DFT results

Q: What does r²SCAN give for V8Ir (I4/mmm)?
A: The N(EF) with SOC is 1.09 per eV per atom and the E_coh with spin-orbit coupling is 5.08 eV/atom.

Task: estimate the r²SCAN result for CoRh2Ga8 (C2/m).
Answer: Ga 4p electron count per atom (filled states) 2.0 and normalized first moment of the occupied Ga 4p projected density of states about EF -4.35 eV

Q: What does r2SCAN+rVV10 give for C18H33N3O5 (P1)?
A: The average volume per atom is 8 Å3/atom.

Q: What does r²SCAN give for SrZnPdF6 (P312)?
A: The Pugh ratio (K/G) is 3.25, the speed of sound (longitudinal) is 4.68 km s⁻¹, the transverse speed of sound is 2.19 km s⁻¹, the average speed of sound is 2.46 km s⁻¹, the Debye temp. is 297 K and the κL,min is 0.83 W/m-K.

Task: estimate the r2SCAN+SOC result for CsRbSr2Bi2 (P4mm).
Answer: r²SCAN bandgap including SOC 0.85 eV

Task: estimate the r²SCAN result for Y2WCoSi2C (Cm).
Answer: enthalpy of formation -0.6 eV/atom

Q: What does r2SCAN+rVV10 give for C15H12N2O2S (P21)?
A: The average net Bader charge per C atom is 0.25 e, the average net Bader charge per H atom is 0.11 e, the average net Bader charge per O atom is -1.19 e, the average net Bader charge per N atom is -1.31 e and the average net Bader charge per S atom is -0.03 e.

Task: estimate the r2SCAN+U+rVV10 result for Rb3K3MnBr8 (R-3m).
Answer: enthalpy of formation -1.8 eV/atom